Calculated properties

When Zr2BeP2 (P63/mmc) (spin-orbit: if heavy) is calculated with phonons alone in r2SCAN, at 300 K, the ρ$_{ph}$(300 K) from r2SCAN with any SOC correction is 29.28 uOhm cm and the electron λ$_{mfp}$ (300 K, r2SCAN, any SOC correction applied) is 8.5 nm.

When K$_3$O (R$\bar{3}$c) (spin-orbit: if heavy) is calculated with phonons alone in r2SCAN, at 300 K, the ρ$_{ph}$(300 K) from r2SCAN with any SOC correction is 32.95 uOhm cm and the electron λ$_{mfp}$ (300 K, r2SCAN, any SOC correction applied) is 16.4 nm.

We ran the Boltzmann equation for a metal (on r2SCAN's electron-phonon coupling, with PBEsol's spin-orbit correction) on ZrLu$_2$N$_3$ (I4/mmm) (spin-orbit: if heavy) and found that its ρ$_{ph}$(300 K) from r2SCAN with any SOC correction is 14.79 uOhm cm, its ρ$_{ph}$(300 K) along the most conductive axis is 14.01 uOhm cm, its ρ$_{max}$/ρ$_{min}$ over crystal directions is 1.09, its electron λ$_{mfp}$ (300 K, r2SCAN, any SOC correction applied) is 11.1 nm, its τ$_{Drude}$ (300 K, r2SCAN, SOC-corrected where applicable) is 10.9 fs and its r2SCAN resistivity of a square wire of width 8 nm at room temperature, including any spin-orbit correction is 27.3 uOhm cm.

When AlBeSr$_2$ (R3m) (spin-orbit: if heavy) is calculated with phonons alone in r2SCAN, at 300 K (remark: relaxed again to a volume 9% larger than its try's), the ρ$_{ph}$(300 K) from r2SCAN with any SOC correction is 41.86 uOhm cm and the electron λ$_{mfp}$ (300 K, r2SCAN, any SOC correction applied) is 4.9 nm.

When Pd$_2$IrTh (P4/mmm) (spin-orbit: if heavy) is calculated with the Boltzmann equation for a metal (on r2SCAN's electron-phonon coupling, with PBEsol's spin-orbit correction), the ρ$_{ph}$(300 K) from r2SCAN with any SOC correction is 20.58 uOhm cm, the r2SCAN electron-phonon resistivity at room temperature in the lowest-resistivity direction, including any SOC correction is 17.14 uOhm cm, the resistivity along the most resistive direction divided by that along the least resistive (r²SCAN, any spin-orbit correction included) is 2.01, the electron λ$_{mfp}$ (300 K, r2SCAN, any SOC correction applied) is 9.9 nm, the τ$_{Drude}$ (300 K, r2SCAN, SOC-corrected where applicable) is 14.2 fs and the r2SCAN resistivity of a square wire of width 8 nm at room temperature, including any spin-orbit correction is 24.6 uOhm cm.

When ScGeO (P4/nmm) (spin-orbit: if heavy) is calculated with phonons alone in r2SCAN, at 300 K, the ρ$_{ph}$(300 K) from r2SCAN with any SOC correction is 12.48 uOhm cm and the electron λ$_{mfp}$ (300 K, r2SCAN, any SOC correction applied) is 11.4 nm.

When GaNiCo$_2$Ge$_2$ (Cmmm) (spin-orbit: if heavy) is calculated with phonons alone in r2SCAN, at 300 K, the ρ$_{ph}$(300 K) from r2SCAN with any SOC correction is 7.75 uOhm cm and the electron λ$_{mfp}$ (300 K, r2SCAN, any SOC correction applied) is 15.2 nm.

When Cu$_3$SeS$_2$ (Imm2) (spin-orbit: if heavy) is calculated with phonons alone in r2SCAN, at 300 K, the ρ$_{ph}$(300 K) from r2SCAN with any SOC correction is 22.05 uOhm cm and the electron λ$_{mfp}$ (300 K, r2SCAN, any SOC correction applied) is 4.8 nm.

When Mg2In (P-62m) (spin-orbit: if heavy) is calculated with phonons alone in r2SCAN, at 300 K, the ρ$_{ph}$(300 K) from r2SCAN with any SOC correction is 13.20 uOhm cm and the electron λ$_{mfp}$ (300 K, r2SCAN, any SOC correction applied) is 11.6 nm.

When Zr$_3$MgN$_4$ (I4/mmm) (spin-orbit: if heavy) is calculated with phonons alone in r2SCAN, at 300 K, the ρ$_{ph}$(300 K) from r2SCAN with any SOC correction is 20.87 uOhm cm and the electron λ$_{mfp}$ (300 K, r2SCAN, any SOC correction applied) is 6.4 nm.

We ran phonons alone in r2SCAN, at 300 K on Ca$_2$Na$_2$N (P$\bar{3}$m1) (spin-orbit: if heavy) and found that its ρ$_{ph}$(300 K) from r2SCAN with any SOC correction is 6.45 uOhm cm and its electron λ$_{mfp}$ (300 K, r2SCAN, any SOC correction applied) is 32.6 nm.

When Li5Ga2Al2 (P-3m1) (spin-orbit: if heavy) is calculated with phonons alone in r2SCAN, at 300 K, the ρ$_{ph}$(300 K) from r2SCAN with any SOC correction is 11.65 uOhm cm and the electron λ$_{mfp}$ (300 K, r2SCAN, any SOC correction applied) is 20.2 nm.